Compound	Symmetry	System	Theory	Migration energy for three-dimensional diffusion [eV]
Ba12RhPd5	C2/m, No. 12	Ba vacancy hopping, path: the easiest that leads in all three directions	r2SCAN+rVV10 on a learned potential's paths	0.85
WC-type MoN	P-6m2	N migration by the vacancy mechanism, path: the easiest that leads in all three directions	r2SCAN on a learned potential's paths	2.01